Calculated properties

cubic LiYbRhSb (F-43m, no. 216) was studied in LDA, where its net spin moment equals 0.00 Bohr magnetons per atom.
orthorhombic LiMgFeO3 (Imm2, no. 44) (+1.5% [001] uniaxial strain, lateral dimensions fixed) was studied in LDA+U, where its net spin moment equals 0.00 Bohr magnetons per atom.
Within LDA, tetragonal Sc5CoGa4 (P4/mmm, no. 123) (biaxially strained by -3% in the (001) plane) is found to have a net spin moment of 0.04 Bohr magnetons per atom.
tetragonal CrWMn2Rh12 (I4/mmm, no. 139) was studied in PBEsol, where its net spin moment equals 0.42 Bohr magnetons per atom.
monoclinic Co3PdNi4 (C2/m, no. 12) (biaxially strained by +2% in the (100) plane) was studied in r²SCAN, where its net spin moment equals 1.10 Bohr magnetons per atom.
Within LDA, YFeIn (C2/m) is found to have a net spin moment of 0.14 Bohr magnetons per atom.
Within vdW-DF, NiNa2CuO4 (P2/m) is found to have a net spin moment of 0.31 Bohr magnetons per atom.
Within r²SCAN-L, cubic Co8Fe4GaSi3 (Pm-3m, no. 221) is found to have a net spin moment of 1.42 Bohr magnetons per atom.
orthorhombic TaFe2B4 (Immm, no. 71) was studied in WC, where its net spin moment equals 0.26 Bohr magnetons per atom.
Within r²SCAN, IrCo4Ni2 (R3m) (-3% biaxial strain in the (0001) plane) is found to have a net spin moment of 1.29 Bohr magnetons per atom.
Within vdW-DF2, orthorhombic FeCo3Ge (Cmcm, no. 63) (external pressure of 4 GPa) is found to have a net spin moment of 1.27 Bohr magnetons per atom.
Within r²SCAN, tetragonal Fe3Pt2Pd3 (P-4m2, no. 115) (cell parameters taken from Fe3Pt2Ni3) is found to have a net spin moment of 1.37 Bohr magnetons per atom.
tetragonal URuGa5 (P4/mmm, no. 123) (under uniaxial strain of +2.4% in the [001] direction) was studied in SOGGA, where its net spin moment equals 0.00 Bohr magnetons per atom.
Within HSE06, hexagonal WV3C2N2 (P-6m2, no. 187) is found to have a net spin moment of 0.43 Bohr magnetons per atom.
Within r²SCAN0, triclinic ZnCuMo2O8 (P-1, no. 2) (external pressure of 16 GPa) is found to have a net spin moment of 0.08 Bohr magnetons per atom.
Within BEEF-vdW, orthorhombic MgV2O4 (Cmcm, no. 63) (alternating spin-up and spin-down (010) planes) is found to have a net spin moment of 0.00 Bohr magnetons per atom.
Within r²SCAN, Mn2AlB2 MAB phase is found to have a net spin moment of 0.18 Bohr magnetons per atom.
tetragonal BaCrS2 (P4/nmm, no. 129) (+3% biaxial strain in (001), no Poisson relaxation) was studied in TM, where its net spin moment equals 1.00 Bohr magnetons per atom.
Within PBEsol, tetragonal NiCo6Ag (P4/mmm, no. 123) (external pressure of 3 GPa) is found to have a net spin moment of 1.33 Bohr magnetons per atom.
Within r²SCAN, orthorhombic CaEuFe4Si4 (Cmmm, no. 65) (remark: doubtful: it relaxed to a cell whose proportions differ from the given one's by over 8%) is found to have a net spin moment of 1.52 Bohr magnetons per atom.
orthorhombic V2Ni3Pd3 (Fmmm, no. 69) (cell parameters taken from V2Pd3Au3) was studied in WC, where its net spin moment equals 0.32 Bohr magnetons per atom.
Within r²SCAN, tetragonal Pt2PdFe9 (P4/mmm, no. 123) (under uniaxial strain of -0.5% in the [001] direction) is found to have a net spin moment of 2.26 Bohr magnetons per atom.
hexagonal Ti2PtAl3 (P6_3/mmc, no. 194) (biaxially strained by +3% in the (0001) plane) was studied in r²SCAN (remark: doubtful), where its net spin moment equals 0.48 Bohr magnetons per atom.
infinite-layer CaFeO2 (P4/mmm, no. 123) was studied in HSE06, where its net spin moment equals 0.99 Bohr magnetons per atom.
cubic Mn3Se4 (Fd-3m, no. 227) was studied in r²SCAN (remark: not the ground state), where its net spin moment equals 1.86 Bohr magnetons per atom.
FeI3 (R-3) was studied in TASK, where its net spin moment equals 1.25 Bohr magnetons per atom.
Within r²SCAN, tetragonal SrFe2Se4 (I4/m, no. 87) (biaxially strained by +0.8% in the (001) plane) is found to have a net spin moment of 0.86 Bohr magnetons per atom.
Within rev-vdW-DF2, trigonal PtSn2V2S10 (P-3m1, no. 164) is found to have a net spin moment of 0.14 Bohr magnetons per atom.
tetragonal Ti4FeCu3 (P4/mmm, no. 123) was studied in LDA, where its net spin moment equals 0.13 Bohr magnetons per atom.
cubic BaSrScFeO6 (F-43m, no. 216) (cell parameters taken from BaSrLaFeO6) was studied in WC, where its net spin moment equals 0.30 Bohr magnetons per atom.
tetragonal BaMn2As2O (P4/mmm, no. 123) (FM configuration) was studied in AM05, where its net spin moment equals 1.08 Bohr magnetons per atom.
Within r²SCAN, cubic BaVS3 (Pm-3m, no. 221) is found to have a net spin moment of 0.20 Bohr magnetons per atom.